Calculated properties

ScCu4In [F-43m], r2SCAN structure
functional: GGA-PBEsol
areal ballistic conductance for transport normal to the (001) plane: 0.0685 ×10¹⁵ S/m²
areal ballistic conductance for transport normal to the (110) plane: 0.0718 ×10¹⁵ S/m²
areal ballistic conductance for transport normal to the (111) plane: 0.0720 ×10¹⁵ S/m²

BaIrIn₂ [No. 63], r2SCAN structure, axes a < c < b
functional: HSE06 hybrid DFT
areal ballistic conductance for transport normal to the (111) plane: 0.402 ×10¹⁵ S/m²

ZrMoGe [Pnma], r2SCAN structure, axes b < a < c
functional: r²SCAN with spin–orbit coupling
areal ballistic conductance for transport normal to the (111) plane: 0.296 ×10¹⁵ S/m²

Rb₂Au₃ [No. 71], r2SCAN structure, axes a < b < c
functional: GGA-PBEsol
areal ballistic conductance for transport normal to the (001) plane: 0.109 ×10¹⁵ S/m²
areal ballistic conductance for transport normal to the (100) plane: 0.265 ×10¹⁵ S/m²
areal ballistic conductance for transport normal to the (010) plane: 0.274 ×10¹⁵ S/m²
areal ballistic conductance for transport normal to the (110) plane: 0.312 ×10¹⁵ S/m²
areal ballistic conductance for transport normal to the (101) plane: 0.255 ×10¹⁵ S/m²
areal ballistic conductance for transport normal to the (011) plane: 0.258 ×10¹⁵ S/m²

AuCd₃ [No. 185], r2SCAN structure
functional: r²SCAN with spin–orbit coupling
areal ballistic conductance for transport normal to the (0001) plane: 0.390 ×10¹⁵ S/m²
areal ballistic conductance for transport normal to the (10-10) plane: 0.448 ×10¹⁵ S/m²
areal ballistic conductance for transport normal to the (11-20) plane: 0.460 ×10¹⁵ S/m²
areal ballistic conductance for transport normal to the (10-11) plane: 0.448 ×10¹⁵ S/m²

Sc₅Rh₂In₄ [No. 55], r2SCAN structure, axes c < a < b
functional: r2SCAN meta-GGA
areal ballistic conductance for transport normal to the (111) plane: 0.411 ×10¹⁵ S/m²

Li2La2Si3 [Cmcm], r2SCAN structure, axes a < c < b
functional: LAK
areal ballistic conductance for transport normal to the (111) plane: 0.0972 ×10¹⁵ S/m²

La3Ni3Zn [Cmcm], r2SCAN structure, axes a < b < c
functional: GGA-PBEsol
areal ballistic conductance for transport normal to the (001) plane: 0.357 ×10¹⁵ S/m²
areal ballistic conductance for transport normal to the (100) plane: 0.444 ×10¹⁵ S/m²
areal ballistic conductance for transport normal to the (010) plane: 0.302 ×10¹⁵ S/m²
areal ballistic conductance for transport normal to the (110) plane: 0.428 ×10¹⁵ S/m²
areal ballistic conductance for transport normal to the (101) plane: 0.443 ×10¹⁵ S/m²
areal ballistic conductance for transport normal to the (011) plane: 0.342 ×10¹⁵ S/m²

CrB-type ZrAl [Cmcm]
functional: r2SCAN meta-GGA
remark: not checked against measurements
areal ballistic conductance for transport normal to the (111) plane: 0.698 ×10¹⁵ S/m²
⟨G/A⟩ in the ballistic limit, averaged over all plane normals: 0.574 ×10¹⁵ S/m²

WPt2 [Immm], r2SCAN structure, axes a < b < c
functional: r²SCAN with spin–orbit coupling
areal ballistic conductance for transport normal to the (111) plane: 0.992 ×10¹⁵ S/m²

SrNi₂Ge₂ [No. 139], r2SCAN structure
functional: GGA-PBEsol
areal ballistic conductance for transport normal to the (001) plane: 0.554 ×10¹⁵ S/m²
areal ballistic conductance for transport normal to the (100) plane: 0.781 ×10¹⁵ S/m²
areal ballistic conductance for transport normal to the (110) plane: 0.749 ×10¹⁵ S/m²
areal ballistic conductance for transport normal to the (101) plane: 0.787 ×10¹⁵ S/m²
areal ballistic conductance for transport normal to the (111) plane: 0.756 ×10¹⁵ S/m²

CaCo2Si2 [I4/mmm]
functional: HSE06 hybrid DFT
remark: not checked against measurements; this method has a lower state, which isn't used
areal ballistic conductance for transport normal to the (001) plane: 0.552 ×10¹⁵ S/m²
areal ballistic conductance for transport normal to the (100) plane: 0.408 ×10¹⁵ S/m²
areal ballistic conductance for transport normal to the (110) plane: 0.400 ×10¹⁵ S/m²
areal ballistic conductance for transport normal to the (101) plane: 0.440 ×10¹⁵ S/m²
areal ballistic conductance for transport normal to the (111) plane: 0.411 ×10¹⁵ S/m²
⟨G/A⟩ in the ballistic limit, averaged over all plane normals: 0.456 ×10¹⁵ S/m²